* cassiterite (tin dioxide), Er-for-Sn substitution, q = -1: r2SCAN on-site force constant of Er along the softest direction 11.6 eV/Å², on-site IFC of Er (intermediate axis) 18.9 eV/Å², on-site spring constant k_max of erbium in the direction of greatest stiffness 23.1 eV/Å²
* cubic carbon [No. 227], substitutional Er impurity, q = -1: PBEsol (remark: from a small supercell, whose images affect the defect strongly) onsite force constant Φii of the erbium atom along any direction 39.4 eV/Å²
* bixbyite indium oxide [No. 206], Er-for-In substitution, In(C2) site, q = 0: HSE06 on-site force constant of Er along the softest direction 15.0 eV/Å², on-site IFC of Er (intermediate axis) 17.8 eV/Å², on-site spring constant k_max of erbium in the direction of greatest stiffness 18.9 eV/Å²
* wurtzite zinc oxide, Er-for-Zn substitution, q = +1: PBEsol on-site force constant of Er along the softest direction 16.8 eV/Å², on-site IFC of Er (intermediate axis) 21.2 eV/Å², on-site spring constant k_max of erbium in the direction of greatest stiffness 21.2 eV/Å²
* zinc-blende indium arsenide, Er-for-In substitution, charge-neutral: HSE06 onsite force constant Φii of the erbium atom along any direction 9.4 eV/Å²
* diamond cubic Si [Fd-3m], Er on Si's site, charge +1, Er relaxed off the site: r2SCAN (remark: rough, as its electronic state depends on the k-points; sensitive to a small gap between the defect's levels) on-site force constant of Er along the softest direction 4.6 eV/Å², on-site IFC of Er (intermediate axis) 7.4 eV/Å², on-site spring constant k_max of erbium in the direction of greatest stiffness 14.3 eV/Å²